At the r2SCAN level, oxygen vacancy near the a-SiO2/a-InGaZnO4 interface (1.2 Å deep in a-InGaZnO4, measured from interface 2) (remark: one site in one model; a metastable level in HSE06; the glass itself may hold the carrier; the same calculation in HSE06 missed its lab check) shows an Et − Ev (+1/0), a-InGaZnO4 of 0.96 eV.